{"compound": "SrCa₂Zn₅Ga₄", "space_group": "C2", "method": "PET-OMat-S (machine-learned potential)", "formation energy [eV/atom]": -0.3}
{"compound": "Ga₄BAs₄Sb", "space_group": "R3m", "method": "HSE06", "remark": "doubtful: it includes the strain energy of another functional's geometry", "formation energy [eV/atom]": -0.2}
{"compound": "C49 TiSi2", "space_group": "Cmcm", "measured": "TiSi2 (orthorhombic, Fddd): formation enthalpy -42.9 kcal/mol", "method": "OFR2", "remark": "doubtful: it includes the strain energy of another functional's geometry", "formation energy [eV/atom]": -0.5}
{"compound": "Pd₂₅Ge₉", "space_group": "P3̄", "method": "LDA", "remark": "doubtful: it includes the strain energy of another functional's geometry", "formation energy [eV/atom]": -0.4}
{"compound": "ordered Mg₀.₅Zn₀.₅O", "space_group": "Pna2₁", "method": "r²SCAN", "formation energy [eV/atom]": -2.3}
{"compound": "BaSr₂Ga₂Si₂", "space_group": "Immm", "method": "r2SCAN+SOC", "remark": "doubtful: it includes the strain energy of another functional's geometry", "formation energy [eV/atom]": -0.6}
{"compound": "MoMnIrSi", "space_group": "F4̄3m", "method": "r2SCAN+rVV10", "remark": "doubtful: it includes the strain energy of another functional's geometry", "formation energy [eV/atom]": -0.5}
{"compound": "MgScTi4Ni6", "space_group": "I4/mmm", "method": "OFR2", "remark": "doubtful: it includes the strain energy of another functional's geometry", "formation energy [eV/atom]": -0.4}
{"compound": "MgZn3Se3Te", "space_group": "P3m1", "method": "r²SCAN", "formation energy [eV/atom]": -0.9}
{"compound": "Co₇Pd₃", "space_group": "P6̄m2", "method": "AM05", "remark": "doubtful: it includes the strain energy of another functional's geometry", "formation energy [eV/atom]": 0.1}
{"compound": "HgGe₂S₂", "space_group": "R3̄m", "method": "r²SCAN", "formation energy [eV/atom]": -0.2}
{"compound": "Ti2HfCN2", "space_group": "P-3m1", "method": "LDA", "remark": "doubtful: it includes the strain energy of another functional's geometry", "formation energy [eV/atom]": -1.8}
{"compound": "Sc₃P", "space_group": "Pnma", "method": "SCAN+rVV10", "remark": "doubtful: it includes the strain energy of another functional's geometry", "formation energy [eV/atom]": -0.9}
{"compound": "MnAs₂F₁₂", "space_group": "P1̄", "system": "2D slab, 1L nanosheet", "method": "r2SCAN+rVV10", "formation energy [eV/atom]": -2.4}
{"compound": "Hf₂PSe", "space_group": "R3m", "method": "vdW-DF3-opt2", "remark": "doubtful: it includes the strain energy of another functional's geometry", "formation energy [eV/atom]": -1.2}
{"compound": "Sr₂GaSiN", "space_group": "P2₁/m", "method": "SOGGA11", "formation energy [eV/atom]": -0.5}